Calculated properties

reaction Cu(hfac)(vtms)* → Cu(vtms)* + hfac* on Al-terminated θ-CuAl2(001) precovered with 13.7 H per nm², 1.83 nm² cell, hfac: hexafluoroacetylacetonate, vtms: vinyltrimethylsilane, SiC5H12 by rev-vdW-DF2 (remark: this method missed its lab check on clean surfaces' barriers; the surface itself rearranges; the layer rearranges into a higher form than its reference, and a lower one may exist; it may split as it lands; may include a further rebuilding of the surface) => activation energy from the adsorbed reactant 0.04 eV
H loss from SiH₄* to give SiH₃* and H* on the Si-terminated (10-12) facet of TaSi₂ already carrying 17.7 Ta adatoms per nm², surface cell area 1.53 nm² by rev-vdW-DF2 (remark: this method missed its lab check on clean surfaces' barriers; an adsorbed state may be short-lived; it may split as it lands; the layer has a lower arrangement that the search missed) => activation energy from the adsorbed reactant 0.08 eV
elementary step Al(CH₃)₂* + * → Al(CH₃)* + CH₃* on Co(0001) by RPBE//rev-vdW-DF2 => activation energy from the adsorbed reactant 0.11 eV
reaction H2* → 2 H* on Si-terminated C54-TiSi2(111) precovered with 17.6 H per nm², surface cell area 1.36 nm² by rev-vdW-DF2 (remark: this method missed its lab check on clean surfaces' barriers; the surface itself rearranges; the layer has a lower arrangement that the search missed; the barrier may be too high, as the path starts above the reactants' lowest state; the layer rearranges into a higher form than its reference, and a lower one may exist; the search may have missed a lower arrangement of the layer; may include a further rebuilding of the surface; DFT didn't follow the whole path) => activation energy from the adsorbed reactant 0.56 eV, reverse E_a relative to isolated adsorbed products 0.98 eV
reaction Ni(cyclo[C(CHCH3)CHCHCHCH])* → Ni* + cyclo[C(CHCH3)CHCHCHCH]* on Ni-terminated δ-Ni2Si(100) (axes b < a < c) precovered with 15.3 Si per nm², surface cell area 1.05 nm² by rev-vdW-DF2 (remark: this method missed its lab check on clean surfaces' barriers; the saddle has no imaginary mode on a rigid slab; DFT didn't follow the whole path; the saddle is mainly another motion than the bond's breaking) => activation energy from the adsorbed reactant 0.80 eV, reverse E_a relative to isolated adsorbed products 0.74 eV
the reaction RhCl(CO)2* → RhCl(CO)* + CO* on Si-terminated MnP-type RhSi(011) (axes b < a < c) precovered with 3.8 N(CH3)2 per nm², 1.58 nm² cell by RPBE//rev-vdW-DF2 => activation energy from the adsorbed reactant 1.02 eV, transition-state level on the energy profile, with the gas-phase reactant as zero 0.17 eV, coverage-induced shift of the transition-state energy from its clean-surface value, both relative to the gas phase 2.03 eV
reaction Hf(MeCp)(CH3)* → Hf(CH3)* + (MeCp)* on Si-terminated HfSi(210) (axes b < c < a) by RPBE//rev-vdW-DF2 => activation energy from the adsorbed reactant 2.48 eV
reaction Al(acac)I2* → Al(acac)I* + I* on Al/Cu-terminated η2-CuAl(001) (axes b < c < a), acac: acetylacetonate by rev-vdW-DF2 (remark: this method missed its lab check) => activation energy from the adsorbed reactant 0.06 eV, transition-state level on the energy profile, with the gas-phase reactant as zero -2.31 eV
WO₂Cl₂* dissociation into WO₂Cl* and Cl* on the Si-terminated (112) surface of tetragonal WSi₂ with 12.1 preadsorbed O atoms per nm², surface cell area 1.24 nm² by RPBE//rev-vdW-DF2 (remark: the surface itself rearranges; the layer rearranges into a higher form than its reference, and a lower one may exist; an adsorbed state may be short-lived; it may split as it lands; the saddle has no imaginary mode on a rigid slab; may include a further rebuilding of the surface; the reactant is unbound in this method, so this means little) => activation energy from the adsorbed reactant 1.30 eV
H elimination from adsorbed Ir(CH₂CHCH₂) to adsorbed Ir(CH₂CHCH) on Si-terminated IrSi(011) (lattice axes b < a < c) carrying 15.3 preadsorbed Si/nm², surface cell area 1.57 nm² by r²SCAN+rVV10//rev-vdW-DF2 (remark: the same calculation in rev-vdW-DF2 missed its lab check on clean surfaces' barriers; the surface itself rearranges; an adsorbed state may be short-lived; the layer is metastable) => activation energy from the adsorbed reactant 2.50 eV
the reaction SiH3N(C(CH3)(NCH(CH3)2))(CH(CH3)2)* → iPr-amd* + SiH3* on Co/Si-terminated CoSi(100), iPr-amd: N,N'-diisopropylacetamidinate by r²SCAN+rVV10//rev-vdW-DF2 (remark: the same calculation in rev-vdW-DF2 missed its lab check; a lower, chelated state may have been missed; a lower path, on which other bonds change too, may exist; it probably has a faster way to split; the slab's lower magnetic state isn't used) => activation energy from the adsorbed reactant 1.77 eV
decomposition step of surface-bound cyclic CH₂CH₂CH₂CH₂CH to cyclic CH₂CH₂CH₂CHCH plus adsorbed H on Ir(100) by rev-vdW-DF2 (remark: this method missed its lab check) => activation energy from the adsorbed reactant 0.21 eV